1. Ir(111) (clean surface), surface Ir atom (bonded to 9 Ir, and to C of the adsorbate; 0.2 Å above the adsorbate-free surface's top heavy atom) beside intact adsorbed Mo(CO)6, areal coverage of 0.98 per square nanometer: RPBE ΔSCF on r²SCAN+rVV10 geometries (remark: its lab check passed, but had no case like this; at best metastable, as a reacted form is lower) Ir 4f7/2 core-level binding energy relative to EF (calibrated against one experimental peak) 60.75 eV, Ir 4f7/2 BE shift from the substrate signal -0.06 eV